Simulation summary

formula	space group	system	method	remark	result
A15 V3Pd	Pm-3n	point defect Fe_Pd, with 25% iron	DFT-LDA	-	density of states within about 0.4 eV of the Fermi level 1.189 states/eV per atom
cubic Ca2NH	Fd-3m	point defect V_N[0], 32-site supercell, all Δμ = 0 relative to the elemental phases	HSE06 hybrid DFT	doubtful: it includes the strain energy of another functional's geometry	formation energy 3.14 eV
tetragonal TaCu3Zn2	P4/mmm	point defect Zn_Cu[0] (14-fold site), calculated in a cell of 24 atoms	SG4	-	density of states within about 0.4 eV of the Fermi level 0.392 states/eV per atom
trigonal OsCd2C6N6	P-31m	point defect V_N[0], calculated in a cell of 30 atoms	DFT-LDA	-	net spin moment of the cell 1.001 μB; largest spin moment on one atom 0.205 μB
U3Ru2NiAl3	P31m	-	DFT-LDA	-	density of states within about 0.4 eV of the Fermi level 1.861 states/eV per atom; spin polarisation near the Fermi level 38.94 %; largest spin moment on one atom 1.129 μB
trigonal CsMnVCl6	P312	(11-20) face, d_slab = 12.6 Å	r²SCAN+rVV10	-	largest spin moment on one atom 4.550 μB
orthorhombic HfV2Ag2	Cmcm	-	HSE06 hybrid DFT	-	density of states within about 0.4 eV of the Fermi level 0.558 states/eV per atom
Mg4STe3	Pmm2	neutral S vacancy, 32-atom cell	DD-r²SCANH	-	theoretical widest gap near the Fermi level 2.616 eV; theoretical gap between filled and empty levels 2.616 eV
Fe3Co2Pt4Ni	Pmm2	-	MACE-MPA-0 (machine-learned potential)	without LO-TO splitting	highest zone-center phonon frequency 227 cm⁻¹
orthorhombic Pb4CdS5	Immm	(100) face, d_slab = 4.1 Å	HISS	doubtful: the cells may differ in a second way, such as a distortion that only some of them made, so their differences needn't come from the stated change	theoretical smallest direct gap 2.713 eV
hexagonal SrMg6Zn4	P-6m2	point defect Pb_Mg (12-fold site), 1 out of 18	DFT (PBEsol)	-	density of states within about 0.4 eV of the Fermi level 0.365 states/eV per atom
monoclinic Ti5V3C2N2	Cm	(010) face, d_slab = 3.4 Å	DFT-LDA	doubtful: it includes the strain energy of another functional's geometry	surface energy 2.92 J/m²